Computed values

Calculations on a neutral C vacancy (next to 5 Nb and 1 Ta) in TiNb4TaC6 (space group P1) (36-atom cell) with r2SCAN yield a mean density of states in a window of roughly ±0.4 eV centred on E_F of 0.327 states/eV per atom.
With N12, we obtain for a neutral Cu vacancy (site 2 of 5) in NiCu7 (space group P2/m) (32-atom cell) a mean density of states in a window of roughly ±0.4 eV centred on E_F of 0.417 states/eV per atom.
Calculations on the tetragonal AuCu2Zn(100) surface (space group I-4m2, no. 119) (t_film = 3.8 Å) with r2SCAN yield a work function Φ of 4.64 eV.
With r2SCAN, we obtain for the monoclinic Bi2Se3(100) surface (space group P2_1/m, no. 11) (t_film = 14.4 Å) a CBM depth below vacuum of 4.47 eV.
Calculations on Sb substituting for Zn in tetragonal BeZnSi2P4 (space group I-4, no. 82) (1/4 substitution) with MACE-MPA-0 (machine-learned potential) yield an energy of substitution of 1.97 eV.
Calculations on Ca substituting for Sr in orthorhombic SrSnO3 (space group Imma, no. 74) (1/6 substitution) with TPSSh yield a computed widest gap in the density of states around E_F of 3.017 eV and a computed ε(lowest unoccupied) − ε(highest occupied) of 3.017 eV. When SrSnO3 (Pnma) is measured, the optical gap is 3.88 eV (298 K, direct allowed, undoped sample, UV-visible absorption).
Calculations on Sb substituting for Sn (8-fold site) in orthorhombic Sr5Sn3 (space group Fmmm, no. 69) (1/12 substitution) with r2SCAN (remark: doubtful: the moment doesn't fit the electron count, so bands are partly filled on this k-mesh) yield a net spin magnetization integrated over the cell of 0.750 μ_B and a largest single-site spin moment (m_max) of 0.106 μ_B.
Calculations on Se substituting for O in 2H-ScCuO2 (space group P63/mmc) (1 in 16) with HISS yield a computed widest gap in the density of states around E_F of 3.765 eV and a computed ε(lowest unoccupied) − ε(highest occupied) of 3.765 eV. As measured, undoped ScCuO2 (phase not stated) has an optical gap of 3.3 eV.
Calculations on InAl3P3Sb (space group Pmm2) with r2SCAN yield a computed widest gap in the density of states around E_F of 1.197 eV and a computed ε(lowest unoccupied) − ε(highest occupied) of 1.197 eV.
Calculations on tetragonal Ti2NbMn3 (space group P4/mmm, no. 123) with PBEsol yield a mean density of states in a window of roughly ±0.4 eV centred on E_F of 0.959 states/eV per atom, a spin polarization near the Fermi level of -2.17 % and a largest single-site spin moment (m_max) of 0.099 μ_B.
Calculations on the tetragonal SrAg2GeSi(100) surface (space group I4mm, no. 107) (t_film = 8.7 Å) with LDA yield a mean density of states in a window of roughly ±0.2 eV centred on E_F of 0.362 states/eV per atom.
Calculations on a neutral In monovacancy (site 2 of 4) in triclinic In4GaP2Sb3 (space group P1, no. 1) (30-atom cell, μ_i = μ_i(pure element)) with PBEsol (remark: doubtful) yield a defect formation enthalpy ΔH_f of 2.96 eV.
With HISS+SOC, we obtain for the monoclinic Sc2In3GaN6(100) surface (space group C2/m, no. 12) (t_film = 9.6 Å) a computed lowest direct bandgap of 0.773 eV.
With r2SCAN, we obtain for the (10-10) surface of TiNi2 (space group P63/mmc) (4.1 Å film) a surface energy σ of 2.32 J/m2.
With r2SCAN, we obtain for C substituting for N in cubic V3Ga2N (space group P4_132, no. 213) (1/4 substitution) a mean density of states in a window of roughly ±0.4 eV centred on E_F of 0.554 states/eV per atom.
Calculations on the (100) surface of MoRh2Cu (space group I4/mmm) (7.7 Å film) with BEEF-vdW (remark: doubtful: it includes the strain energy of another functional's geometry) yield a surface energy σ of 2.41 J/m2.